rev-vdW-DF2 on r2SCAN+rVV10 geometries gives one N atom on free-standing monolayer h-BN with a four-atom hole (one N and its three neighbours) whose 6 rim atoms are replaced by O (remark: barely checked against measurements; a lower state that displaces an atom of the sheet isn't counted) an energy released on binding the free atom at its most stable site of 0.11 eV, an adsorption energy referenced to ½ N2, at the deepest site of 5.01 eV and a deepest-site energy referenced to an adatom on the defect-free sheet of 0.41 eV.
RPBE-D3(0) on r2SCAN+rVV10 geometries gives one S atom on a free-standing h-BN monolayer with a single-hexagon pore (six atoms removed), each of the 6 pore-edge atoms saturated by one H (remark: barely checked against measurements; a lower state that displaces an atom of the sheet isn't counted) an energy released on binding the free atom at its most stable site of 1.16 eV and a deepest-site energy referenced to an adatom on the defect-free sheet of -0.44 eV.
RPBE on rescaled r2SCAN geometries gives the H-O pair (interstitial H and interstitial O) in Ru (P63/mmc) (96-site supercell, 3.21 Å apart, sharing 1 host neighbour, H beside 6 Ru, O beside 4 Ru) (remark: not checked against measurements) a pair binding energy (positive when binding is favorable) of -0.054 eV.
RPBE on r2SCAN+rVV10 geometries gives one Zr atom on suspended single-layer 1T-HfSe2 with a closest-spaced pair of V_Se, one per face (remark: the same calculation in r2SCAN+rVV10 missed its lab check; the empty opening is metastable) a binding strength at the deepest site, measured from the isolated atom (positive if bound) of 4.71 eV, an ETS − E_free atom for penetration through the sheet of -3.39 eV, an energy relative to an adatom on the pristine sheet at its deepest site of -0.33 eV and an energy of the penetration transition state referenced to the adatom on the pristine sheet of 0.99 eV.
HSE06+rVV10 on r2SCAN+rVV10 geometries predicts that one Ca atom on free-standing monolayer 1T-PtS2 with two S vacancies, one in each face and as close as they can be (remark: the same calculation in r2SCAN+rVV10 missed its lab check; the empty opening is metastable) has a binding strength at the deepest site, measured from the isolated atom (positive if bound) of 5.11 eV, an ETS − E_free atom for penetration through the sheet of -2.70 eV, an energy relative to an adatom on the pristine sheet at its deepest site of -2.23 eV and an energy of the penetration transition state referenced to the adatom on the pristine sheet of 0.18 eV.
RPBE on rescaled r2SCAN geometries predicts that the Ti-O pair (Ti on Rh's site and interstitial O) in Rh (Fm-3m) (108-site supercell, 1.87 Å apart, sharing no host neighbours, O beside 3 Rh) (remark: not checked against measurements; the interaction reaches far, so further shells and periodic images may matter) has a pair binding energy (positive when binding is favorable) of 0.797 eV.
r2SCAN+rVV10 predicts that one Cd atom on a free-standing octahedral (1T) SnS2 monolayer missing one S atom from its upper face (remark: this method missed its lab check; a lower state that displaces an atom of the sheet isn't counted) has a binding strength at the deepest site, measured from the isolated atom (positive if bound) of 0.93 eV, an energy at the most stable site relative to bulk Cd of 0.40 eV and an energy relative to an adatom on the pristine sheet at its deepest site of -0.66 eV.
HSE06-D3(BJ) on r2SCAN+rVV10 geometries predicts that a free-standing h-BN monolayer with one N vacancy and one H atom on its surface (the relaxed defect's two sides differ, and one is called the upper) (remark: barely checked against measurements) has an energy released on binding the free atom at its most stable site of 4.08 eV, an adsorption energy referenced to ½ H2, at the deepest site of -1.82 eV and a deepest-site energy referenced to an adatom on the defect-free sheet of -4.05 eV.
RPBE on r2SCAN+rVV10 geometries gives Ga adatom on free-standing 1L 1H-MoSe2 with a MoSe6 nanopore (one Mo and all six Se bonded to it absent) (remark: the same calculation in r2SCAN+rVV10 missed its lab check; the empty opening is metastable) a binding strength at the deepest site, measured from the isolated atom (positive if bound) of 4.82 eV and an energy relative to an adatom on the pristine sheet at its deepest site of -4.24 eV.
RPBE on rescaled r2SCAN geometries gives the Cu-O pair (Cu on Al's site and interstitial O) in Al (Fm-3m) (108-site supercell, 4.43 Å apart, sharing 1 host neighbour, O beside 4 Al) (remark: not checked against measurements; may not be converged with the k-mesh) a pair binding energy (positive when binding is favorable) of 0.002 eV.
RPBE-D3(0) on r2SCAN+rVV10 geometries predicts that one Se atom on free-standing graphene with a divacancy whose 4 rim atoms each carry one H (remark: barely checked against measurements; a lower state that displaces an atom of the sheet isn't counted) has an energy released on binding the free atom at its most stable site of 1.12 eV.
RPBE on rescaled r2SCAN geometries gives the Cl-S pair (Cl on Mo's site and S on Mo's site) in Mo (Im-3m) (108-site supercell) (remark: the same calculation in r2SCAN missed its lab check on indium's pairs in Cu and Ag; the two sharing one site, which wasn't tried, may be lower) an Eb of the most stable configuration found (Eb > 0 for attraction) of 0.782 eV.
PBEsol on rescaled r2SCAN geometries gives a pair of substitutional Ni and F atoms on the Cu sublattice of Cu (Fm-3m) (108-site supercell, 3.00 Å apart, on lattice sites 2.53 Å apart, sharing no host neighbours) (remark: the same calculation in r2SCAN missed its lab check on indium's pairs in Cu and Ag) a pair binding energy (positive when binding is favorable) of -0.120 eV.
HSE06+rVV10 on r2SCAN+rVV10 geometries gives isolated Pt atom on free-standing monolayer 1H-MoS2 stretched biaxially by 2%, with two closest-spaced S vacancies on opposite faces (remark: the same calculation in r2SCAN+rVV10 missed its lab check) a binding strength at the deepest site, measured from the isolated atom (positive if bound) of 5.62 eV and an energy relative to an adatom on the pristine sheet at its deepest site of -2.60 eV.
RPBE on rescaled r2SCAN geometries gives a pair of hydrogen and nitrogen interstitials in Nb (Im-3m) (108-site supercell, 2.58 Å apart, sharing 2 host neighbours, H beside 4 Nb, N beside 6 Nb) (remark: not checked against measurements; the interaction reaches far, so further shells and periodic images may matter) a pair binding energy (positive when binding is favorable) of -0.097 eV.
r2SCAN+rVV10 predicts that one Sr atom on free-standing monolayer 1H-MoSe2 with O in place of one Se of the upper face (remark: this method missed its lab check) has a binding strength at the deepest site, measured from the isolated atom (positive if bound) of 2.66 eV, an ETS − E_free atom for penetration through the sheet of 2.86 eV, an energy at the most stable site relative to bulk Sr of -0.68 eV, a relative energy of the pass-through transition state (zero: Sr atom in its bulk) of 4.84 eV, an energy relative to an adatom on the pristine sheet at its deepest site of -1.20 eV and an energy of the penetration transition state referenced to the adatom on the pristine sheet of 4.32 eV.
RPBE-D3(0) on r2SCAN+rVV10 geometries gives one C atom on free-standing monolayer h-BN with a four-atom hole (one N and its three neighbours) whose 6 rim atoms each carry one H (remark: barely checked against measurements; a lower state that displaces an atom of the sheet isn't counted) an energy released on binding the free atom at its most stable site of 3.18 eV and a deepest-site energy referenced to an adatom on the defect-free sheet of -2.15 eV.
RPBE on r2SCAN+rVV10 geometries predicts that one Cd atom on suspended single-layer 1H-MoTe2 with one O substituting for Te on the upper side (remark: the same calculation in r2SCAN+rVV10 missed its lab check) has a binding strength at the deepest site, measured from the isolated atom (positive if bound) of -0.16 eV, an ETS − E_free atom for penetration through the sheet of 3.52 eV, an energy relative to an adatom on the pristine sheet at its deepest site of 0.02 eV and an energy of the penetration transition state referenced to the adatom on the pristine sheet of 3.38 eV.
PBEsol on rescaled r2SCAN geometries predicts that the substitutional-interstitial Mn-O pair (Mn on the Al site) in RuAl (Pm-3m) (CsCl type structure, 108-site supercell) (remark: not checked against measurements; the lone Mn would take another site where the host is poor in Ru) has an Eb of the most stable configuration found (Eb > 0 for attraction) of 0.035 eV.
RPBE on r2SCAN+rVV10 geometries gives single Sr atom on freestanding 1H-MoS2 monolayer with two adjacent S column vacancies (four S atoms missing) (remark: the same calculation in r2SCAN+rVV10 missed its lab check; a lower state that displaces an atom of the sheet isn't counted) a binding strength at the deepest site, measured from the isolated atom (positive if bound) of 3.33 eV and an energy relative to an adatom on the pristine sheet at its deepest site of -2.64 eV.
rev-vdW-DF2 on r2SCAN+rVV10 geometries gives one C atom on free-standing graphene with a four-atom hole (one C and its three neighbours) (remark: barely checked against measurements) an energy released on binding the free atom at its most stable site of 8.12 eV and a deepest-site energy referenced to an adatom on the defect-free sheet of -6.78 eV.
RPBE on rescaled r2SCAN geometries gives a pair of hydrogen and oxygen interstitials in Co (Fm-3m) (108-site supercell, 2.52 Å apart, sharing 2 host neighbours, H beside 6 Co, O beside 6 Co) (remark: not checked against measurements) a pair binding energy (positive when binding is favorable) of 0.013 eV.
r2SCAN predicts that the F-O pair (F off-centre on a vacant Si site and O off-centre on a vacant Ni site) in NiSi (Pnma) (MnP type structure, 96-site supercell, 4.47 Å apart, on lattice sites 4.04 Å apart, sharing no host neighbours, F beside 3 Ni, O beside 3 Si) (remark: not checked against measurements; may include binding to the vacancies beside the guests; the interaction reaches far, so further shells and periodic images may matter) has a pair binding energy (positive when binding is favorable) of -0.109 eV.
HSE06+rVV10 on r2SCAN+rVV10 geometries predicts that one Ti atom on free-standing monolayer 1H-MoTe2 with one Te vacancy in the upper face (remark: the same calculation in r2SCAN+rVV10 missed its lab check) has a binding strength at the deepest site, measured from the isolated atom (positive if bound) of 5.41 eV, an ETS − E_free atom for penetration through the sheet of -2.60 eV, an energy relative to an adatom on the pristine sheet at its deepest site of -3.58 eV and an energy of the penetration transition state referenced to the adatom on the pristine sheet of -0.77 eV.